Computed values

Calculations on Ti21W2O48 in Pmm2, orthorhombic with r2SCAN yield a calculated density of 4.69 g/cm3, an energy above the convex hull of competing phases of 51 meV/atom and a cohesion energy of 6.69 eV per atom.

Calculations on Ca2Ag17 in R-3m, rhombohedral with r2SCAN yield a calculated density of 8.57 g/cm3, an energy above the convex hull of competing phases of 18 meV/atom, a cohesion energy of 2.87 eV per atom and a N(EF) of 0.27 per eV per atom.

In the lab, TaTe2 (C2/m) shows a density of 9.4 g/cm³ (monoclinic, 298 K). Calculations on 1T'-TaTe2 in C2/m with r2SCAN+rVV10 yield a calculated density of 9.04 g/cm3, an energy above the convex hull of competing phases of -41 meV/atom, a cohesion energy of 4.88 eV per atom and a N(EF) of 0.34 per eV per atom.

Calculations on W8N12H in Cm, monoclinic (without spin polarization) with r2SCAN yield a calculated density of 12.45 g/cm3, a cohesion energy of 6.41 eV per atom and a N(EF) of 0.165 per eV per atom.

Calculations on MnP4O11 in Cmme with r2SCAN+U+rVV10 yield a calculated density of 2.44 g/cm3 and an energy above the convex hull of competing phases of 111 meV/atom.

Calculations on Hf3NiPt2 in Cmcm, orthorhombic with r2SCAN yield a calculated density of 15.30 g/cm3, an energy above the convex hull of competing phases of 17 meV/atom and a cohesion energy of 6.81 eV per atom.

Calculations on ZnMn(BO3)2 in R-3, rhombohedral with r2SCAN+rVV10 yield a calculated density of 4.58 g/cm3 and a cohesion energy of 5.75 eV per atom.

Calculations on Ca4Au2Se3 in P-3m1, trigonal with r2SCAN yield a calculated density of 5.64 g/cm3, an energy above the convex hull of competing phases of 70 meV/atom and a cohesion energy of 4.26 eV per atom.